Task: estimate the r²SCAN result for copper vanadium selenide (Cu<sub>3</sub>VSe<sub>4</sub>) in I-42m.
Answer: density ρ 5.59 g/cc, decomposition energy (negative if stable) 148 meV/atom and atomization energy per atom 3.74 eV atom⁻¹

Task: estimate the r2SCAN+rVV10 result for cadmium dichloride (CdCl<sub>2</sub>) in P-3m1.
Answer: density ρ 4.11 g/cc, decomposition energy (negative if stable) -121 meV/atom and atomization energy per atom 2.75 eV atom⁻¹
As measured, CdCl2 (CdCl2 type, R-3m) has a cohesive energy of 178.2 kcal/mol. As measured, CdCl2 (R-3m) has a density of 4.05 g/cm³ (298 K).

Q: What does r²SCAN give for Co5BeGa4 in P4/mmm?
A: The density ρ is 8.74 g/cc, the decomposition energy (negative if stable) is 12 meV/atom, the atomization energy per atom is 4.05 eV atom⁻¹ and the total density of states (TDOS) at E<sub>F</sub> is 0.25 per eV per atom.

Task: estimate the r²SCAN result for YPd5In in Cmmm.
Answer: density ρ 10.32 g/cc, decomposition energy (negative if stable) 27 meV/atom, atomization energy per atom 4.58 eV atom⁻¹ and total density of states (TDOS) at E<sub>F</sub> 0.38 per eV per atom

Task: estimate the r2SCAN+rVV10 result for Li8Cd4InSn2SbTe16 in P-4m2.
Answer: density ρ 4.85 g/cc, decomposition energy (negative if stable) 41 meV/atom and atomization energy per atom 2.83 eV atom⁻¹

Task: estimate the r2SCAN+rVV10 result for CoS<sub>2</sub>Zn in I-42d.
Answer: density ρ 4.21 g/cc, decomposition energy (negative if stable) 17 meV/atom and atomization energy per atom 3.92 eV atom⁻¹

Q: What does r2SCAN+rVV10 give for (N2O)(CF4)2(PF5)5 in R3m?
A: The density ρ is 2.43 g/cc, the decomposition energy (negative if stable) is 29 meV/atom and the atomization energy per atom is 4.17 eV atom⁻¹.

Q: What does r²SCAN give for monoclinic cobalt diantimonide?
A: The density ρ is 8.34 g/cc, the decomposition energy (negative if stable) is 36 meV/atom, the atomization energy per atom is 3.36 eV atom⁻¹ and the total density of states (TDOS) at E<sub>F</sub> is 0.11 per eV per atom.
In experiments on it, the density is 8.34 g/cm³ (300 K).